- Sc3GaAlN5 (space group Imm2), (010) surface, 8.8 Å film: r2SCAN+D3(BJ)-ATM calculated band gap 1.2 eV
- Rb$_2$AgFeF$_6$ (space group Fm$\bar{3}$m), Mg incorporated on the Ag sublattice, on 1 of 4 sublattice sites: mBEEF (remark: not the ground state) largest spin moment on one atom 4.233 μB
- Mg$_2$NbRh$_4$In (space group P4/mmm): WC density of states within about 0.4 eV of the Fermi level 0.355 states/eV per atom
- CaMgAu2, (10-10) film, about 9 Å thick (on the ordered crystal's own axes), with Cu for the outermost Au: HSE06 hybrid DFT work function 3.1 eV
- MgYAuAg, (110)-oriented film, slab thickness of about 7 Å: GGA-PBEsol work function 3.5 eV
- AlB$_2$PAs$_2$ (space group Imm2): DFT-LDA mean electron mass 0.35 m_e
- Y$_4$SiAs$_2$Se (space group I$\bar{4}$m2), (100)-oriented surface, 11.5 Å slab: r2SCAN+D3(BJ) (remark: doubtful: it includes the strain energy of another functional's geometry) surface energy 0.9 J/m2
- Eu$_2$O$_2$S (space group P$\bar{3}$m1), (11$\bar{2}$0)-oriented surface, 7.7 Å slab: HSE06 hybrid DFT ionization energy 4.8 eV